With r2SCAN+rVV10, we obtain for a Co atom (bonded to 5 C, and to Mo of the surface) of intact adsorbed dicobalt hexacarbonyl tert-butylacetylene on clean Mo(110) surface (coverage = 0.65/nm2) (remark: partly dissociated, with a bond stretched by over 18%) a shortest Co-C bond distance of 1.75 Å, a longest Co–C bond of 2.27 Å, a cobalt–molybdenum bond distance to the surface of 2.48 Å and a height above the topmost non-hydrogen atom of the adsorbate-free surface of 2.0 Å.